Computed values

compound & symmetry & case & method & result \\
\hline
orthorhombic Cs2PdS2 & Immm, No. 71 & point defect Cl_{S}, 1 out of 14 & evGW@r²SCAN & calculated max. energy gap near EF 1.959 eV; calculated highest occupied to lowest unoccupied eigenvalue gap 1.959 eV \\
Ta3S2 & I4/mmm & neutral C interstitial, 25-atom cell & r²SCAN+D3(BJ) & largest displacement of a host atom 0.980 Å \\
tetragonal MgMn2Rh3 & P4/mmm, No. 123 & (110) surface, slab thickness = 8.5 Å & DFT-HSE06 & electron work function 4.31 eV \\
Ir6Al2B & Fm-3m & (111) surface, 9.1 Å film & DFT-PBEsol & density of states N(E) averaged over approximately EF ± 0.2 eV 0.899 states/eV per atom \\
Sc5GeS4 & - & (110)-cut slab, approximately 12 Å thick, {210} in cubic notation, with indium replacing the outermost scandium & DFT-HSE06 & density of states N(E) averaged over approximately EF ± 0.2 eV 0.169 states/eV per atom \\
perovskite LuGaO3 & Pnma, No. 62 & (100) surface, slab thickness = 11.0 Å & HSE12s+SOC & calculated lowest direct bandgap 4.459 eV \\
rhombohedral NaZnSeH & R-3m, No. 166 & point defect V_{Se}^×, simulation box of 32 atoms & DD-RSH-CAM & calculated max. energy gap near EF 2.167 eV; calculated highest occupied to lowest unoccupied eigenvalue gap 2.167 eV \\
orthorhombic ruthenium diboride & - & (100) surface, slab thickness = 7.1 Å & DFT-r2SCAN & density of states N(E) averaged over approximately EF ± 0.2 eV 0.299 states/eV per atom \\